Crystal  Case  Theory  Remark  Result
orthorhombic Hf0.5Zr0.5O2(100)/amorphous SiO2 stack  interstitial H (charge -1; 4.1 Å into the orthorhombic Hf0.5Zr0.5O2 from the interface; nearest its centre are H at 0.0 Å, Hf at 2.0 Å and O at 2.1 Å) in a stack  PBEsol on HSE06 geometries  atoms' shifts narrowly missed their lab check; one small model of the interface; the alloy is an ordered stand-in  defect-induced initial-state Hf 4f core-level shift for one atom 3.2 Å from the defect center -0.05 eV; defect-induced initial-state O 1s core-level shift for one atom 3.4 Å from the defect center -0.22 eV; defect-induced initial-state O 1s core-level shift for one atom 3.6 Å from the defect center -0.14 eV
Si0.5Ge0.5(100), with OH on each dimer's Si and H on its Ge, on alternate sides of the row  band of the O-H stretch of OH bonded to Si (4 modes per cell), 1.2 nm² cell  GGA-PBEsol  not checked against measurements; one random arrangement of the alloy  IR intensity per cell with the field normal to the surface 62 km/mol